Computed values

Task: estimate the DFT (LDA) result for ordered Ge0.75Si0.25 (space group P3m1) (-0.75% (0001) biaxial strain).
Answer: lowest ω_opt(Γ) (< 0 if imaginary) 53.37 cm-1

Task: estimate the DFT-PBEsol result for cubic RbCdF3 (space group Pm-3m) (+2.25% shear strain between [001] and [110]).
Answer: lowest ω_opt(Γ) (< 0 if imaginary) 49.14 cm-1, mean electronic dielectric constant ε_∞ 2.455 and polarization-averaged long-wavelength refractive index 1.567

Q: What does DFT-PBE give for ordered CuIn0.5Ga0.5O2 (space group P-3m1) (+2.4% equibiaxial strain in (0001), other strain components zero)?
A: The lowest ω_opt(Γ) (< 0 if imaginary) is 45.78 cm-1.

Q: What does DFT-PBE give for a sheet of PbCl2?
A: The lowest ω_opt(Γ) (< 0 if imaginary) is 77.14 cm-1.

Task: estimate the SevenNet-0 (machine-learned potential) result for ordered AlP0.25As0.75 (space group P3m1).
Answer: lowest ω_opt(Γ) (< 0 if imaginary) 62.96 cm-1

Task: estimate the MACE-MPA-0 (machine-learned potential) result for RuNiBi2 (space group P-3m1).
Answer: lowest ω_opt(Γ) (< 0 if imaginary) 90.03 cm-1

Q: What does PET-OMAD-S (machine-learned potential) give for Mo1 N1 (space group P63/mmc) (-2.4% equibiaxial strain in (0001), other strain components zero)?
A: The lowest ω_opt(Γ) (< 0 if imaginary) is 130.1 cm-1.

Task: estimate the WC result for wurtzite BP.
Answer: lowest ω_opt(Γ) (< 0 if imaginary) 207.5 cm-1

Task: estimate the DFT-PBEsol result for B2 La1 (space group P6/mmm) (+3% (11-20) biaxial strain).
Answer: lowest ω_opt(Γ) (< 0 if imaginary) 258.2 cm-1

Q: What does DFT-PBE give for Al5 Ta3 (space group P4/mmm)?
A: The lowest ω_opt(Γ) (< 0 if imaginary) is 85.01 cm-1.

Task: estimate the DFT-PBE result for C1 Ge3 Si2 (space group I-4m2).
Answer: lowest ω_opt(Γ) (< 0 if imaginary) 93.71 cm-1

Task: estimate the SevenNet-l3i5 (machine-learned potential) result for FeCoNi (space group Imm2).
Answer: lowest ω_opt(Γ) (< 0 if imaginary) 168.1 cm-1

Task: estimate the MACE-MPA-0 (machine-learned potential) result for Fe1 Se1 Te1 (space group Pmn21).
Answer: lowest ω_opt(Γ) (< 0 if imaginary) 94.18 cm-1

Task: estimate the GFN1-xTB (tight binding) result for ordered Zr0.2Ti0.8N (space group I4/m).
Answer: lowest ω_opt(Γ) (< 0 if imaginary) 183.2 cm-1

Q: What does PET-OMat-S+D3(BJ) (machine-learned potential) give for ordered W0.5Mo0.5SSe (space group P-6m2)?
A: The lowest ω_opt(Γ) (< 0 if imaginary) is 27.44 cm-1.

Task: estimate the PET-OMat-S (machine-learned potential) result for Al1 Cu1 Gd1 (space group P63/mmc).
Answer: lowest ω_opt(Γ) (< 0 if imaginary) 66.08 cm-1

Q: What does DFT-PBEsol give for Ag2 Ba1 S2 (space group P-3m1)?
A: The lowest ω_opt(Γ) (< 0 if imaginary) is 54.26 cm-1.

Q: What does DFT (LDA) give for Cd1 I6 Pb2 (space group P3m1)?
A: The lowest ω_opt(Γ) (< 0 if imaginary) is 13.61 cm-1.

Q: What does PET-MAD-S 1.6 (machine-learned potential) give for NbP (space group I41md) (+0.5% biaxial strain in the (100) plane)?
A: The lowest ω_opt(Γ) (< 0 if imaginary) is 174.9 cm-1.

Q: What does DFT-PBE give for K1 La1 O6 Ti2 (space group Amm2) (-2% uniaxial deformation along [001])?
A: The lowest ω_opt(Γ) (< 0 if imaginary) is -63.59 cm-1, the mean electronic dielectric constant ε_∞ is 6.337 and the polarization-averaged long-wavelength refractive index is 2.517.

Q: What does Stillinger-Weber (force field) give for HgTe (space group F-43m) (+2.4% uniaxial strain along [001])?
A: The lowest ω_opt(Γ) (< 0 if imaginary) is 168.9 cm-1.

Task: estimate the rigid-ion Morse (force field) result for MgZr2O5 (space group Cmcm).
Answer: lowest ω_opt(Γ) (< 0 if imaginary) 64.50 cm-1

Task: estimate the PET-OMAD-S (machine-learned potential) result for As2 In3 P1 (space group I-4m2).
Answer: lowest ω_opt(Γ) (< 0 if imaginary) 48.69 cm-1

Task: estimate the PET-OMat-S (machine-learned potential) result for Si8C3Ge5 (space group Cm).
Answer: lowest ω_opt(Γ) (< 0 if imaginary) 54.65 cm-1